one Xe atom on free-standing monolayer h-BN with a 13-atom hole (the three rings about one B) whose 9 rim atoms each carry one H, permeation TS
functional: r2SCAN+rVV10
strain energy of the sheet: 0.01 eV
net spin magnetic moment μ_s: 0.00 μ_B